{"formula": "Al₂TaNbO₈", "sg": "Cm", "case": "biaxially strained by +2.4% in the (001) plane", "xc": "PBE", "remark": "doubtful", "hole mass (harmonic mean over directions) [m_e]": 3.284}